1. Sc$_8$CoCu$_2$ [C2/m]: DFT-r2SCAN compression modulus 71 GPa
2. Pt$_4$GaSb [P4/mmm]: DFT-r2SCAN V/N 18 Å3/atom
3. CoS2 [C2/m]: DFT-r2SCAN cobalt 3d occupation number per atom 7.7, mean energy of the filled cobalt 3d states measured from the Fermi level -2.50 eV, sulfur 3p occupation number per atom 4.3, mean energy of the filled sulfur 3p states measured from the Fermi level -4.71 eV
4. BaMg$_2$PtGa [P4/mmm]: DFT-r2SCAN EFG asymmetry parameter η at the Ga site 0.00, absolute value of eQV_zz/h at the gallium nucleus 76.7 MHz, Ga NQR frequency ν$_{NQR}$ (highest line) 38.4 MHz